Simulation summary

Calculations on iPrOH adsorbed on Si0.5Ge0.5(100)-(2×1), with one H on each dimer atom (coverage 0.82 per nm², intact) with r2SCAN+rVV10 (remark: one random arrangement of the alloy) yield a shortest nonbonded distance from adsorbate H to surface Ge of 2.94 Å.